Simulation summary

r²SCAN run on P replacing Sc at the coincidence interface between Al3Sc(111) and Ti(0001), one solute atom per 0.87 nm², matched at 1:4 surface cells, rotated by 0°, Ti strained by -1.6% and -1.6% (remark: not checked against measurements; an idealized interface, with no sites tried inside the Ti; the conductor would break within itself first) finished: free-surface segregation energy from a substitutional site in bulk Al3Sc, solute on the Ti fracture surface (negative if bound) = -2.45 eV
r²SCAN run on Ti substituting for Sc at the coincidence interface of Al3Sc(111) with Ti-terminated TiN(111), one solute atom per 0.87 nm², matched at 1:4 surface cells, rotated by 0°, TiN strained by -3.4% and -3.4% (remark: not checked against measurements; an idealized interface, with no sites tried inside the TiN; the conductor would break within itself first) finished: ΔEFS of a substitutional solute, bulk Al3Sc site to Al3Sc fracture surface (negative if bound) = -0.24 eV
r²SCAN run on Sc substituting for Al at the coincidence interface of Al3Sc(111) with N-terminated wurtzite AlN(000-1), one antisite atom per 1.16 nm², matched at 4:13 surface cells, rotated by 13.9°, AlN strained by 3.2% and 3.2% (remark: not checked against measurements; an idealized interface, with no sites tried inside the AlN; the conductor would break within itself first; the fracture surfaces are metastable) finished: ΔE_seg (free surface) for an antisite atom moving from a bulk Al3Sc substitutional site onto the Al3Sc fracture surface, negative if bound = -1.23 eV